- Y4TaN5 [I4], O(N) center (6-fold site), 1/20 substitution: r2SCAN electronic density of states near the Fermi level (within about 0.4 eV) 0.229 states/eV per atom
- CrHfCN [P3m1], neutral Hf vacancy (next to 6 N), 48-atom cell: PBEsol electronic density of states near the Fermi level (within about 0.4 eV) 0.504 states/eV per atom, spin polarization around the Fermi energy 44.69 %, total magnetic moment per cell 17.2 μB, maximum spin magnetic moment on a single atom 2.043 μB
- ScHfPt4Al2 [P-6m2], Nb(Hf) center, 1/4 substitution: r2SCAN electronic density of states near the Fermi level (within about 0.4 eV) 0.466 states/eV per atom
- Mg9Zr3Zn2Cu22 [P31m], pair in the far arrangement: SG4 electronic density of states near the Fermi level (within about 0.4 eV) 0.413 states/eV per atom
- Ba3CaMg [Cmcm], Ca(Ba)[0] center (4-fold site), 30 atoms per supercell: r2SCAN electronic density of states near the Fermi level (within about 0.4 eV) 1.340 states/eV per atom
- Ca4Cd3Ag [Im-3m]: HSE06 electronic density of states near the Fermi level (within about 0.4 eV) 0.614 states/eV per atom, Hill shear modulus 17.86 GPa, Young's modulus (Voigt–Reuss–Hill average) 45.14 GPa, largest normal-mode wavenumber at the simulation cell's Brillouin-zone center 184.1 1/cm, mixing enthalpy with respect to Pm-3m CaAg and Pm-3m CaCd 14.51 meV per atom, ν (Hill average) 0.264
- L21 TiCu2Al, Ta(Cu) center, 1/16 substitution: r2SCAN electronic density of states near the Fermi level (within about 0.4 eV) 0.454 states/eV per atom
- Ag5CuAl4 [Pm]: PBEsol electronic density of states near the Fermi level (within about 0.4 eV) 0.263 states/eV per atom
- W2Pt4Ni3 [C2/m]: PBEsol electronic density of states near the Fermi level (within about 0.4 eV) 0.562 states/eV per atom
- CaIrCoSi2 [I-4m2], neutral O interstitial, 25-atom cell: LDA electronic density of states near the Fermi level (within about 0.4 eV) 0.401 states/eV per atom
- SrVNiAs2 [I-4m2], H(i)[0] center, 25 atoms per supercell: r2SCAN electronic density of states near the Fermi level (within about 0.4 eV) 0.412 states/eV per atom, spin polarization around the Fermi energy 41.73 %, total magnetic moment per cell 6.324 μB, maximum spin magnetic moment on a single atom 1.567 μB
- LaPd7 [Fm-3m], La(i)[0] center, 32 atoms per supercell: optB88-vdW electronic density of states near the Fermi level (within about 0.4 eV) 0.643 states/eV per atom